According to GGA-PBEsol, rhombohedral RuPt$_{2}$AgCu$_{4}$ [R$\bar{3}$m, No. 166] ((11$\bar{2}$0) biaxial strain, ε = +0.5%) has a net moment of 0.24 μB/atom. At the MVS level, L21 CrCo$_{2}$Ge ((110) biaxial strain, ε = -3%) shows a net moment of 1.01 μB/atom.